Computed values

When an M-phase (P21/c) HfO2 (-111) film with 6 layers of metal ions and vacuum on both sides (2×1 cell, bare, doped with 2 Al for Hf and 1 O vacancy per 87 Å² cell, dopants in the outermost cation layer) is calculated with LDA on r2SCAN+rVV10 geometries (remark: not checked against measurements), the solution energy relative to corundum and monoclinic HfO2 is 0.768 eV per Al and the change in the vacuum level difference across the slab relative to the undoped slab (surface closer to the dopants minus surface farther away) is -0.42 eV.

We ran one-shot HSE06 on r2SCAN+rVV10 orbitals and geometries on a free-standing (100) film of 6 cation layers cut from polar orthorhombic (Pca21) ZrO2 (polar axis c, 1×2 cell, bare, doped with 1 Al for Zr and 1 interstitial H per 51 Å² cell, dopants in the middle layers) (remark: not checked against measurements; the doped film is only metastable) and found that its energy to incorporate Al from α-Al₂O₃ and H2O while expelling monoclinic ZrO2 is 0.655 eV per Al.